| Compound | Symmetry | Theory | Result |
|---|---|---|---|
| C14H12BrNO | #4 | r2SCAN+rVV10 | electrons per atom (filled shells, C 2p) 2.8; band centre from the valence band top (filled shells, C 2p) -5.17 eV; electrons per atom (filled shells, H 1s) 0.6; band centre from the valence band top (filled shells, H 1s) -5.85 eV; electrons per atom (filled shells, O 2p) 4.1; band centre from the valence band top (filled shells, O 2p) -4.99 eV |
| Ga8PtZr2 | #123 | r²SCAN | electrons per atom (filled shells, Ga 4p) 2.0; band centre from the Fermi level (filled shells, Ga 4p) -4.32 eV |
| Zn3NaCsO4 | #8 | r²SCAN | electrons per atom (filled shells, Cs 5p) 5.9; band centre from the valence band top (filled shells, Cs 5p) -7.65 eV; electrons per atom (filled shells, Zn 3d) 9.9; band centre from the valence band top (filled shells, Zn 3d) -4.89 eV; electrons per atom (filled shells, O 2p) 5.4; band centre from the valence band top (filled shells, O 2p) -2.19 eV |
| SnRh6V | #123 | r²SCAN | electrons per atom (filled shells, V 3d) 3.7; band centre from the Fermi level (filled shells, V 3d) -2.36 eV; electrons per atom (filled shells, Rh 4d) 8.2; band centre from the Fermi level (filled shells, Rh 4d) -2.84 eV; electrons per atom (filled shells, Sn 5s) 1.3; band centre from the Fermi level (filled shells, Sn 5s) -8.17 eV |
| SrPd5Sb2 | Immm | r²SCAN | electrons per atom (filled shells, Pd 4d) 9.4; band centre from the Fermi level (filled shells, Pd 4d) -2.93 eV; electrons per atom (filled shells, Sb 5s) 1.6; band centre from the Fermi level (filled shells, Sb 5s) -10.15 eV; electrons per atom (filled shells, Sb 5p) 3.5; band centre from the Fermi level (filled shells, Sb 5p) -3.91 eV |
| CoTl3Cl6 | #36 | r2SCAN+U+rVV10 | electrons per atom (filled shells, Tl 6s) 1.8; band centre from the Fermi level (filled shells, Tl 6s) -3.27 eV; electrons per atom (filled shells, Tl 6p) 0.9; electrons per atom (filled shells, Co 3d) 7.2; band centre from the Fermi level (filled shells, Co 3d) -3.59 eV; electrons per atom (filled shells, Cl 3p) 5.4 |
| YRh3SiB | P-6m2 | r²SCAN | electrons per atom (filled shells, Y 4d) 1.9; band centre from the Fermi level (filled shells, Y 4d) -2.85 eV; electrons per atom (filled shells, Rh 4d) 8.3; band centre from the Fermi level (filled shells, Rh 4d) -3.23 eV; electrons per atom (filled shells, Si 3p) 2.7; band centre from the Fermi level (filled shells, Si 3p) -4.45 eV |
| Lu2Ni3B6 | Cmmm | r²SCAN | electrons per atom (filled shells, Lu 5d) 2.1; band centre from the Fermi level (filled shells, Lu 5d) -4.11 eV; electrons per atom (filled shells, Lu 4f) 14; band centre from the Fermi level (filled shells, Lu 4f) -4.43 eV; electrons per atom (filled shells, Ni 3d) 8.7; band centre from the Fermi level (filled shells, Ni 3d) -2.73 eV |
| AlAg2TlF6 | #148 | r²SCAN | electrons per atom (filled shells, Tl 6s) 1.9; band centre from the valence band top (filled shells, Tl 6s) -2.27 eV; electrons per atom (filled shells, Tl 6p) 0.5; band centre from the valence band top (filled shells, Tl 6p) -3.53 eV; electrons per atom (filled shells, Ag 4d) 9.9; band centre from the valence band top (filled shells, Ag 4d) -0.59 eV |
| Ti3NbO8 | Cmc21 | r2SCAN+U | electrons per atom (filled shells, Ti 3d) 1.9; band centre from the valence band top (filled shells, Ti 3d) -5.31 eV; electrons per atom (filled shells, Nb 4d) 2.5; band centre from the valence band top (filled shells, Nb 4d) -6.52 eV; electrons per atom (filled shells, O 2p) 4.9; band centre from the valence band top (filled shells, O 2p) -5.10 eV |
| LaYNi2Ga2 | P-3m1 | r²SCAN | electrons per atom (filled shells, La 5d) 2.1; band centre from the Fermi level (filled shells, La 5d) -2.17 eV; electrons per atom (filled shells, La 4f) 0.2; band centre from the Fermi level (filled shells, La 4f) -1.35 eV; electrons per atom (filled shells, Y 4d) 2.1; band centre from the Fermi level (filled shells, Y 4d) -2.50 eV |
| Sn2Ga4CoLa2 | #139 | r²SCAN | electrons per atom (filled shells, Sn 5p) 2.5; band centre from the Fermi level (filled shells, Sn 5p) -3.19 eV |